First-principles data

zirconium tungsten silicide Zr₂WSi₂ (space group P4/mbm, tetragonal) by GGA-PBEsol => incompressibility 184 GPa
Li₂B₂SeS₃ (space group C2, monoclinic) by GGA-PBEsol => incompressibility 68 GPa